1. Ca,Mo-codoped polar orthorhombic HfO₂ (Pca2₁) with 3.12% Ca and 3.12% Mo on the cation sites, at zero stress, single quasirandom Hf₃₀CaMoO₆₄ supercell without domain walls, tensor axes: 1 long axis, 3 along P (P = 0 in fluorite): HSE (remark: not checked against measurements) piezoelectric modulus e33 -1.59 C m⁻², piezoelectric modulus e31 -2.88 C m⁻², piezoelectric modulus e32 -1.77 C m⁻², piezoelectric modulus e15 -0.45 C m⁻², piezoelectric modulus e24 0.55 C m⁻²
2. bare Rh(111), reaction MoCl4* → MoCl3* + Cl* (further dissociation; following MoCl5 → MoCl4* + Cl*; the grafted Mo is bonded to three Rh of the surface), 0.99 nm² cell: transition-state theory on r2SCAN+rVV10 (remark: not checked against measurements; r2SCAN+rVV10's magnetism here may be an artefact) log k (base 10, s⁻¹), 100 °C 8.8, log k (base 10, s⁻¹), 200 °C 9.7, log k (base 10, s⁻¹), 300 °C 10.2, log k (base 10, s⁻¹), 400 °C 10.6
3. subsurface interstitial H under the Al-terminated Al3Ta(110) surface, 1.4 H atoms/nm², most stable site 2.15 to 5 Å deep: rev-vdW-DF2 height of the hydrogen atom over the uppermost atoms of the pristine surface -3.80 Å, distance from the hydrogen atom to its nearest tantalum neighbor 1.83 Å, distance from the hydrogen atom to its nearest aluminum neighbor 1.93 Å, net Bader charge of H -1.08 e
4. HZO (space group Pc), titanium-fluorine pair (Ti_Hf–F_O), polar orthorhombic phase, Hf and Zr in alternate (001) planes, charge -1, spin 1, on the O site with 2 Hf and 1 Zr at a mean 2.11 Å, about C1 symmetry, nucleus: Zr with 7 O at 2.05 to 2.26 Å, 3.89 Å from the atom with the most spin: PBEsol on HSE06 geometries integrated spin magnetization in the atom's Voronoi volume 0.012 electrons